Simulation summary

## (110) surface of tungsten carrying 8.0 F per nm² on the terrace, etch step *WOF2 + *F → WOF3(g) (the W is an adatom, and takes F from the terrace), surface area of 1.13 nm² per cell
r2SCAN+rVV10 results
remark: the saddle may be that of another motion
W-F separation at the saddle point (bond formed in the reaction): 3.17 Å
r‡(W-F), shorter of two cleaved bonds: 1.98 Å
W-F distance at the transition state, a bond that the reaction breaks, longer of two: 2.75 Å
lower bound on the barrier's imaginary frequency along the reaction coordinate at the transition state: 152 cm⁻¹